Computed values

Within DFT (r2SCAN), an N vacancy close to the SiO₂/Al₀.₂₅Ga₀.₇₅N interface for the two polar orientations of Al₀.₂₅Ga₀.₇₅N (3.9 Å into the Al0.25Ga0.75N from interface 1, the metal face, (0001), of Al0.25Ga0.75N against SiO2, at a site bonded to 2 Al + 2 Ga) (remark: one site in one model; a metastable level in HSE06; includes a wider rearrangement of the stack; the same calculation in HSE06 missed its lab check) is found to have an ε(+2/+1) − E_VBM, Al₀.₂₅Ga₀.₇₅N of 0.06 eV.